Q: What does RPBE on rescaled r2SCAN geometries give for an extra F atom in amorphous W2C (in one cell, at the most stable site, with nearby atoms W 2.22, W 2.22, W 2.31, W 2.49 Å away, without zero-point energy) (remark: not checked against measurements; the glass itself settled at a site, which makes this unsure; a most stable site has a host atom moved to another place, and a lower one may have been missed; the search's rougher settings may have chosen the wrong site or path; a learned potential made the glass)?
A: The E$_{sol}$ (most stable site, per atom, vs. F$_2$ gas) is -1.63 eV.

Q: What does DLPNO-CCSD(T)/CBS//B3LYP-D4 plus ωB97M-V/SMD solvation give for aqueous Si–Br bond breaking by H2O with HF as promoter in Si(SiH$_3$)$_3$–Br (cluster model for Si following halogen-based etching) (3 extra explicit H2O, [etchant] = 1 M, associative pathway) (remark: this method missed its lab check; another of the molecules may react from a side branch more easily; rough, as its top isn't a saddle)?
A: The ΔG‡(25 °C, largest rise from reactants or any earlier minimum) is 46.1 kJ/mol and the log10 of the Eyring rate constant per bond (s⁻¹) at 25 °C and 1 M etchant is 4.7.

Task: estimate the r2SCAN ΔSCF on r2SCAN+rVV10 geometries result for a surface Ti atom (bonded to 8 Si, and to Cl and Si of the adsorbate; level with the adsorbate-free surface's top heavy atom; one of 2 alike) beside intact adsorbed SiCl2 on bare (001) surface of C54-TiSi$_2$ (surface coverage 0.64 nm⁻²) (remark: its lab check passed, but had no case like this; the thin slab distorts; the surface is metastable, as it has a lower form; its calibration, in a metal, may not carry over; at best metastable, as a reacted form is lower).
Answer: BE(Ti 2p3/2) relative to the Fermi edge with single-line experimental calibration 453.84 eV

Task: estimate the r²SCAN result for tetragonal (P42/nmc) HfO2 with La on 12.5% of the cation sites and compensating vacancies on 3.12% of the O sites, with the dopants filling adjacent cation planes in turn, normal to the polar phase's b axis (stress-free, Hf28La4O62 cell) (remark: not checked against measurements; the tetragonal cell is distorted, and is tetragonal only on average).
Answer: tr(ε$_∞$)/3 4.68

Q: What does LAK on r2SCAN geometries give for an In atom (bonded to 5 O; 3.92 Å from the defect) at an O vacancy holding two H (charge +2; as one H on metal and a hydroxyl; the missing O was bonded to 4 In; nearest metals In at 2.1 Å, In at 2.3 Å, In at 2.3 Å, In at 2.6 Å and Ga at 3.5 Å) in amorphous mixed oxide of indium, gallium and zinc in the atomic proportions 3:1:2 (remark: such values missed their lab check, which had only other elements; a learned potential made the glass)?
A: The quadrupole coupling constant C_Q of ¹¹⁵In is -190 MHz.

Q: What does r2SCAN-D4/SMD//B3LYP-D4 give for the HF-mediated cleavage, with HCl, of the Si–N bond in the SiO_xN_y cluster Si(OSiH$_3$)$_2$(NH$_2$)–NHSiH$_3$ in aqueous solution (3 additional explicit water molecules, 1 M preassociated etchant, alternative associative pathway, not the lowest path found) (remark: this method missed its lab check; ωB97M-V's Si-N barriers are far below those from measured etch rates)?
A: The ΔG‡(25 °C, largest rise from reactants or any earlier minimum) is 51.7 kJ/mol.

Q: What does LC-ωPBE-D3(BJ)/SMD//B3LYP-D4 give for the Ge(OH)F$_2$-GeH$_3$ + CH3COOOH reaction (aqueous Ge-Ge oxidation, cluster model of Ge) (extra explicit H2O: 3, etchant: 1 mol/L, reaction type: multistep oxidation) (remark: this method missed its lab check)?
A: The G(reactant complex) − G(separated reactants) at 25 °C is 26.8 kJ/mol, the Gibbs energy of the first intermediate relative to the separated reactants (with the bond broken and nothing in its place, 25 °C) is 59.2 kJ/mol, the relative Gibbs free energy of intermediate 2 at 25 °C (bond broken and not replaced, separated reactants = 0) is 60.5 kJ/mol, the Gibbs energy of the third transition state relative to the separated reactants (Ge-O forms, O-O breaks and 2 H transfers, 25 °C) is 126.6 kJ/mol and the ΔG$_{PC}$ relative to isolated reactants (T = 25 °C) is -340.3 kJ/mol.

Q: What does PBEsol ΔSCF on HSE06 geometries give for a Si atom (bonded to 1 H at 1.48 Å, 2 Si at 2.35 Å and 1 Ge at 2.39 Å; bonded to the added H; 1.6 Å into the Si0.75Ge0.25 from the Si0.75Ge0.25/SiO2 interface at the channel's upper face) at a Si vacancy with added 2 H (charge -1; spin moment 1 μB; 2.5 Å into the Si0.75Ge0.25 from the Si0.75Ge0.25/SiO2 interface at the channel's upper face) in a stack of HfO$_2$/SiO$_2$/strained-Si$_{0.75}$Ge$_{0.25}$(001) stack (Si in-plane lattice parameter) (remark: atoms' shifts narrowly missed their lab check; one small model of the interface; the alloy is an ordered stand-in; the mean of any spin-split line; the frozen core made Si's shifts 12% too large in test molecules)?
A: The Si 2p binding energy shift with respect to the same atom without the defect is -0.35 eV.

Task: estimate the PBEsol ΔSCF on r2SCAN geometries result for the complex formed by Hf-site Ba and Hf-site Ba in monoclinic HfO$_2$ (charge 0, on the O site with 3 Hf at 2.04 to 2.14 Å, atom: Hf with 8 O at 2.03 to 2.64 Å, 2.6 Å from the defect) (remark: such values missed their lab check, which had only other elements; the frozen core may make Hf's shifts 10 to 20% too large).
Answer: Hf 4f XPS chemical shift relative to the defect-free host -0.08 eV

Task: estimate the r2SCAN+rVV10//rev-vdW-DF2 result for AlH3(N(CH3)3) adsorbed on Ru(0001) precovered with 9.8 O per nm² (1.02 nm² cell) (remark: the same calculation in rev-vdW-DF2 missed its lab check on clean surfaces; it may split as it lands).
Answer: E$_{ads}$ (negative if bound) -4.30 eV and change in adsorption energy relative to the clean surface (positive = weaker binding) 0.46 eV

Task: estimate the RPBE on r2SCAN geometries result for Ge_W substitutional defect in amorphous Ta$_{40}$W$_{35}$Si$_{25}$ (mean value over the sites sampled) (remark: not checked against measurements; a learned potential made the glass; only 1 site gave a value; sites were chosen for an easy hop of the host's atom).
Answer: attractive interaction energy with a neighbouring W vacancy (negative if repulsive) 0.26 eV, migration barrier into a neighboring W vacancy 1.12 eV and ΔQ relative to W self-diffusion (ΔE$_m$ − E$_b$, vacancy mechanism, E$_b$ > 0 for attraction) -1.73 eV

Q: What does r²SCAN give for the 13 non-hydroxyl O atoms (those within 4 Å of the defect) at interstitial H (charge -1; as a hydroxyl; nearest metals In at 2.5 Å, In at 2.6 Å, In at 2.6 Å, In at 2.7 Å and In at 3.0 Å) in amorphous In2O3 (remark: not checked against measurements; a learned potential made the glass; it may ionize in a larger cell; metals trap two of the electrons, and in HSE06 such forms are almost never as stable as charge +1; includes a lasting rearrangement of the glass; without the cell's charged background, about 0.2 eV higher per unit of positive charge)?
A: The average initial-state O 1s BE shift vs. the same atoms in the defect-free cell is -0.02 eV.

Task: estimate the r2SCAN+rVV10 result for the band of the Si-O stretch of O bonded to Hf and Si (mixed with the Hf-O stretch of O bonded to Hf and Si; one mode per cell) at the reacting site before the step O-HfBr3* + NH3 → O-HfBr2(NH2)* + HBr (earlier: HfBr4 binds at O-H and loses Br as HBr) on alpha-cristobalite SiO$_2$ (101) surface carrying 4.9 × 10¹⁴ single silanols/cm² (slab model with a cell area of 1.6 nm²) (remark: such values missed their lab check in r2SCAN+rVV10).
Answer: band position (harmonic approximation) 1024 1/cm and harmonic wavenumber with deuterium substituted for hydrogen 1026 1/cm

Task: estimate the r2SCAN+rVV10 result for a gain peak (mostly the Si-H stretch of SiH bonded to three Si) in the infrared difference spectrum (after less before, reacting groups only, field normal to the surface, 20 cm-1 line width) of the step Si-H* + Hf(NEtMe)4 → Si-Hf(NEtMe)3* + HNEtMe on Si(100)-(2×1), with one H on each dimer atom (1.2 nm² cell) (remark: the product may have lower forms).
Answer: band position (harmonic approximation) 2133 1/cm

Task: estimate the rev-vdW-DF2 result for an ordered monolayer of the alcohol C12H26O (R-OH → RO* + H*, R = dodecyl, H* on a surface anion) on clean (110) facet of RuO$_2$ (coverage 5.1 molecules nm⁻², 2 per surface cell) (remark: this kind of calculation missed its lab check; r2SCAN+rVV10's magnetism here may be an artefact; such changes were mostly too negative; protons moved, so the layer isn't quite the equation's product; without spin, though the layer may be magnetic).
Answer: WF shift vs. uncoated substrate -1.45 eV

Task: estimate the r2SCAN+rVV10 result for indium- and antimony-doped TiO$_2$ anatase (1 In and 1 Sb in place of titanium in 16 formula units) (lowest-energy configuration found, zero stress) (remark: this method missed its lab check; the rutile cell can't hold a distortion that may lower it; these methods wrongly put other TiO2 phases below rutile).
Answer: E$_{rel}$ (rutile reference) 36.2 meV per formula unit

Task: estimate the HSE06 on r2SCAN+rVV10 geometries result for tetragonal P42/nmc ZrO$_2$ co-doped with Y on 3.12% of cation sites and Cl on 1.56% of anion sites (zero pressure, one Zr$_{31}$YO$_{63}$Cl SQS) (remark: the same calculation in r2SCAN+rVV10 missed its lab check).
Answer: energy relative to the polar orthorhombic Pca2_1 phase 36.1 meV per formula unit

Q: What does HSE06 give for the complex formed by Zn-site Cu and the Li interstitial in wurtzite ZnO [P6$_3$mc, no. 186] (charge +1, spin 1/2, about C1 symmetry, nucleus: O with 1 Cu at 1.96 Å and 3 Zn at 2.00 to 2.02 Å, 1.96 Å from the atom with the most spin)?
A: The ¹⁷O principal hyperfine coupling constant (smallest in magnitude) is -20.9 MHz, the intermediate-magnitude principal value of the ¹⁷O hyperfine tensor is -20.9 MHz, the ¹⁷O principal hyperfine coupling constant (largest in magnitude) is -62.4 MHz and the core-polarization contribution to the ¹⁷O isotropic hyperfine coupling constant is 10.9 MHz.

Q: What does r²SCAN give for an O atom (bonded to 2 Ga and 2 Zn at 1.89 to 2.07 Å) in amorphous Ga-Zn oxide (Ga:Zn = 1:2) (defect-free, quenched sample 5) (remark: such values missed their lab check; a learned potential made the glass)?
A: The ¹⁷O C_Q is 2.46 MHz and the EFG tensor asymmetry is 0.87.

Task: estimate the r2SCAN+rVV10 result for Nb4/Ta(110) (lowest-energy flat-lying configuration).
Answer: shortest Nb-Nb distance in the cluster 2.67 Å, shortest interatomic distance to Ta in the surface 2.64 Å, net atomic charge summed over the cluster, Bader method -0.24 e, net Hirshfeld spin moment of the cluster 0.0 Bohr magnetons and adhesion energy relative to the free cluster frozen in its supported geometry (positive = bound) 16.07 eV

Task: estimate the r2SCAN+rVV10//rev-vdW-DF2 result for the reaction Si2H6* → 2 SiH3* on Ni/Si-terminated NiSi(111) precovered with 1.3 iPr-amd per nm² (1.54 nm² cell, iPr-amd: N,N'-diisopropylacetamidinate) (remark: not checked against measurements; an adsorbed state may be short-lived).
Answer: reaction energy for separately adsorbed reactants and products -1.40 eV

Task: estimate the LAK on r2SCAN geometries result for Si$_3$Ge (space group P-4m2) in which Bi replaces 3.12% of the Ge atoms (3.8×10²⁰ cm⁻³) (ordered alloy, periodically repeated neutral dopants, lattice constants fixed at the undoped r2SCAN values, no SOC) (remark: not checked against measurements).
Answer: energy shift on doping of the lowest component of the split conduction band minimum -0.149 eV, lowest-sublevel spectral weight of the split conduction band minimum (CBM) 84 %, energy of the second-lowest split conduction-band-edge level in the doped crystal relative to the undoped edge 0.233 eV and spectral weight (split conduction band edge, 2nd-lowest level) 11 %

Task: estimate the LAK on r2SCAN geometries result for an O atom (bonded to 3 In and 1 Zn; 3.96 Å from the defect) at two interstitial H from a split H2 (charge 0; as one H on metal and a hydroxyl; the metals nearest to either H are Zn at 1.6 Å, Zn at 2.4 Å, In at 2.5 Å, Zn at 2.6 Å and In at 2.7 Å) in amorphous indium-zinc oxide (2:1 In:Zn) (remark: such values missed their lab check; a learned potential made the glass).
Answer: ¹⁷O C_Q -2.05 MHz

Task: estimate the PBE0-D3(BJ)/SMD//B3LYP-D4 result for Zr-O bond scission in ZrF$_3$-OSi(OH)$_3$ (Zr silicate cluster model) by aqueous HF in the presence of H$_3$O⁺ (route starting with metal binding of the new group, in 1 M pre-associated etchant with 3 extra explicit solvent waters) (remark: this method missed its lab check; includes the metal's uptake of water; the metal may hold too few waters; forms with a further bridge, which can be much lower, were left out).
Answer: relative Gibbs energy of TS4 (Zr-O bond breaking, 25 °C, separated reactants set to zero) -33.3 kJ/mol and ΔG$_{PC}$ relative to isolated reactants (T = 25 °C) -54.4 kJ/mol